Computed values

Crystal  Symmetry  Method  Remark  Calculated min. direct gap [eV]  Calculated band-gap energy (incl. SOC) [eV]
ErCrTeO6  P-31c, No. 163  HSE06  4f levels left out  4.67  4.47